Computed values

densified amorphous SiO2, one Ne atom
functional: PBE0-D3(BJ) on r²SCAN+rVV10 geometries
remark: not checked against measurements; the glass is a bond-switching model
barrier to permeation (highest point of the easiest path through the glass, relative to the free gas, median over 5 cells): 0.98 eV
barrier to diffusion (highest point of the easiest path through the glass, relative to the lowest site, median over 5 cells): 1.06 eV

porous organosilicate glass (SiCOH) with two methyl groups to three Si (modelled as Si27C18O45H54), one Xe atom, at one cell's bottleneck, centred 2.54 Å from the nearest atom of the undisturbed glass, closest contact Xe to H 2.84 Å
functional: rev-vdW-DF2 on r²SCAN+rVV10 geometries
remark: not checked against measurements; the glass is a bond-switching model
barrier to permeation (highest point of the easiest path through the glass, relative to the free gas): -0.03 eV
barrier to diffusion (highest point of the easiest path through the glass, relative to the lowest site): 0.27 eV

phosphosilicate glass (P/Si molar ratio 0.125, simulated as Si32P4O74), one NO molecule
functional: rev-vdW-DF2 on r²SCAN+rVV10 geometries
remark: not checked against measurements; the glass is a bond-switching model; the search can miss sites where the gas takes an electron or reacts
barrier to permeation (highest point of the easiest path through the glass, relative to the free gas, median over 5 cells): 0.74 eV
barrier to diffusion (highest point of the easiest path through the glass, relative to the lowest site, median over 5 cells): 1.05 eV

amorphous phase of Si4O5N2, one Kr atom, at one cell's bottleneck, in a ring of 8 Si, 4 N and 4 O atoms, centred 1.77 Å from the nearest atom of the undisturbed glass, closest contact Kr to O 2.53 Å
functional: PBE0-D3(BJ) on r²SCAN+rVV10 geometries
remark: not checked against measurements; a learned potential made the glass
barrier to permeation (highest point of the easiest path through the glass, relative to the free gas): 3.70 eV
barrier to diffusion (highest point of the easiest path through the glass, relative to the lowest site): 3.53 eV